Within r²SCAN+rVV10//rev-vdW-DF2, MoH2(EtCp)2 adsorbed on Mo(110) precovered with 9.1 NH per nm² (surface cell area 1.75 nm²) (remark: the same calculation in rev-vdW-DF2 missed its lab check on clean surfaces; the layer rearranges into a higher form than its reference, and a lower one may exist; an adsorbate's ring lies on the surface, and has nearly left its metal; the layer has a lower arrangement that the search missed) is found to have an energy of adsorption (negative = exothermic) of -2.82 eV.
Within optB88-vdW//rev-vdW-DF2, SiF2 adsorbed on Ir(100) (remark: the same calculation in rev-vdW-DF2 missed its lab check) is found to have an energy of adsorption (negative = exothermic) of -3.34 eV and a formation energy referenced to gas-phase HF, SiH$_4$ and H$_2$ of -4.53 eV.
Within rev-vdW-DF2//r²SCAN+rVV10, acetylacetone (enol) adsorbed on α-cristobalite SiO2(101) with 4.9 NH2 per nm² (coverage 0.61 per nm², intact) (remark: not checked against measurements; the surface is metastable, as it has a lower form) is found to have an adsorption energy, defined as E(adsorbate/surface) − E(surface) − E(free adsorbate) of -0.58 eV.
Within RPBE//rev-vdW-DF2, adsorbed AlHI$_2$ on θ-CuAl$_2$(101) with mixed Al/Cu termination (remark: the same calculation in rev-vdW-DF2 missed its lab check) is found to have an energy of adsorption (negative = exothermic) of -0.88 eV and an E$_f$ [reference phases: Al(s), HI(g), H$_2$(g)] of -2.32 eV.
the RuCp2 + clean RuAl(110) adsorption system (associative (non-dissociative) adsorption at 1.00 nm⁻²) was studied in rev-vdW-DF2 (remark: the same calculation in r2SCAN+rVV10 missed its lab check; partly dissociated, with a bond stretched by over 18%; at best metastable, as a reacted form is lower in r2SCAN+rVV10), where its adsorption energy, defined as E(adsorbate/surface) − E(surface) − E(free adsorbate) equals -1.56 eV.
Within RPBE-D3//r²SCAN+rVV10, Ta(NtBu)(NEt2)3 adsorbed on bare rutile TiO2(110) (associative (non-dissociative) adsorption at 0.65 nm⁻²) (remark: not checked against measurements; depends on the slab's thickness; at best metastable, as a reacted form is lower in r2SCAN+rVV10) is found to have an adsorption energy, defined as E(adsorbate/surface) − E(surface) − E(free adsorbate) of -1.62 eV.
Ru(C6H6)(chd) adsorbed on Ru(10-15) precovered with 5.9 CO per nm² (1.69 nm² cell, chd: 1,3-cyclohexadiene) was studied in optB88-vdW//rev-vdW-DF2 (remark: the same calculation in rev-vdW-DF2 missed its lab check on clean surfaces; an adsorbate's ring lies on the surface, and has nearly left its metal), where its energy of adsorption (negative = exothermic) equals -3.84 eV.
Co(tmeda)Cl2 adsorbed on Si-terminated CoSi2(111) precovered with 5.4 CH3 per nm² (1.49 nm² cell, tmeda: tetramethylethylenediamine) was studied in optB88-vdW//rev-vdW-DF2 (remark: the same calculation in rev-vdW-DF2 missed its lab check on clean surfaces; the surface itself rearranges), where its energy of adsorption (negative = exothermic) equals -2.27 eV.